{"formula": "gas-phase dissociation NiCp(allyl) → NiCp + allyl", "xc": "ωB97M-V//ωB97X-D3(BJ)", "remark": "not checked against measurements", "bond dissociation energy D_0 [eV]": 2.81}
{"formula": "vapor-phase CHF₂CHF splitting into neutral CHF₂ and CHF fragments", "case": "parent molecule: 1,2,2-trifluoroethyl radical", "xc": "CCSD(T)//ωB97X-D3(BJ)", "remark": "not checked against measurements", "bond dissociation energy D_0 [eV]": 3.69}
{"formula": "the gas-phase dissociation MoO(acac) → Mo(acac) + O", "case": "acac: acetylacetonato", "xc": "PBE0-D3(BJ)//ωB97X-D3(BJ)", "remark": "not checked against measurements; a ground state's spin is unsure", "bond dissociation energy D_0 [eV]": 7.02}
{"formula": "the gas-phase dissociation MoOCl2 → MoCl2 + O", "xc": "CCSD(T)//ωB97X-D3(BJ)", "remark": "not checked against measurements; some of this molecule's thresholds have a large triples correction", "bond dissociation energy D_0 [eV]": 6.79}
{"formula": "gas-phase dissociation GaCl2(dmae) → GaCl2 + dmae", "case": "dmae: 2-dimethylaminoethoxo", "xc": "B2GP-PLYP-D3(BJ)//ωB97X-D3(BJ)", "remark": "not checked against measurements", "bond dissociation energy D_0 [eV]": 5.02}
{"formula": "gas-phase dissociation GeCl3(Me-amd) → GeCl3 + Me-amd", "case": "Me-amd: N,N'-dimethylacetamidinato", "xc": "PBE0-D3(BJ)//ωB97X-D3(BJ)", "remark": "not checked against measurements", "bond dissociation energy D_0 [eV]": 3.22}
{"formula": "gas-phase dissociation Ru(allyl)(CO)2 → Ru(allyl)(CO) + CO", "xc": "r2SCAN-D4//ωB97X-D3(BJ)", "remark": "not checked against measurements", "bond dissociation energy D_0 [eV]": 2.31}
{"formula": "gas-phase dissociation tBu → Me2C=CH2 + H", "case": "parent molecule: tert-butyl radical", "xc": "r2SCAN-D4//ωB97X-D3(BJ)", "remark": "not checked against measurements", "bond dissociation energy D_0 [eV]": 1.75}